First-principles data

Formula  Space group  Case  Method  Remark  Result
ZrFeSi  Pnma  -  r2SCAN  -  bulk modulus B 152 GPa
KSiON  Cmce, no. 64  -  HSE06  -  theoretical Eg^dir 4.37 eV
Sc2FeGe2  C2/m  -  r2SCAN  -  theoretical E_gap 0.00 eV
ReAu5Bi6Sb6  P-3, no. 147  (10-10) slab  r2SCAN  perhaps lowered by a distortion  surface formation energy 0.50 J/m2
Fe2Cr3O12  P-1, no. 2  -  r2SCAN+U+rVV10  -  magnetic moment 0.00 μ_B/atom
ZrGe2O6  P-31m, no. 162  -  r2SCAN  -  heat of formation -2.44 eV/atom
Ru5ZnAl7  P-1, no. 2  -  r2SCAN  -  volume per atom 13.5 Å^3/atom
Hf2W3Al  P63/mmc, no. 194  (21-30) slab  r2SCAN  -  work function Φ 3.85 eV